Formula  Case  Theory  Remark  Result
amorphous Ga-Zn oxide (Ga:Zn = 5:1)  Ga atom (bonded to 4 O; 3.84 Å from the defect) at an O vacancy with one H 2.4 Å away (charge -1; as H on metal; the missing O was bonded to 2 Ga and 1 Zn; the metals nearest to the vacant site are Ga at 1.5 Å, Zn at 1.7 Å, Ga at 2.1 Å, Ga at 2.6 Å and Ga at 2.9 Å)  r2SCAN  such values missed their lab check; a learned potential made the glass; metals trap two of the electrons  ⁷¹Ga C_Q -11.8 MHz; EFG asymmetry parameter η 0.35
V_O–2F complex near the Al₂O₃/Si(001) interface  0.2 Å into amorphous Al₂O₃ from interface 1, the upper Si(001) face against Al₂O₃  HISS  one site in one model; shallow levels aren't counted  most stable charge state over the full Si bandgap 0.00 e
the aqueous cleavage of the Si-Ge bond of SiH(GeH3)2-GeH3 (a cluster model of SiGe) by HF2⁻ with NH4⁺  3 further explicit waters, etchant at 1 mol/L, its parts already together, associative path  PBE0-D3(BJ)/SMD//B3LYP-D4  this method missed its lab check; ωB97M-V's barriers for Ge and SiGe are far above those from measured etch rates  Gibbs energy of activation at 25 °C taken as the largest increase from the reactants or any preceding minimum 104.3 kJ mol⁻¹; log10 of the per-bond transition state theory rate in s⁻¹ at 25 °C with 1 M preformed etchant complex -5.5
amorphous InZnO_x (In/Zn = 2/1)  H on metal at two interstitial H from a split H2 (charge 0)  LAK on r2SCAN geometries  such values missed their lab check, which had only other elements; a learned potential made the glass  ²H C_Q magnitude (mean of 4 sites) 0.042 MHz; ²H C_Q magnitude (min. of 4 sites) 0.032 MHz; max. absolute ²H QCC (C_Q, 4 sites) 0.060 MHz; spread (1 s.d.) in the absolute value of the nuclear quadrupole coupling constant C_Q of ²H among 4 sites 0.013 MHz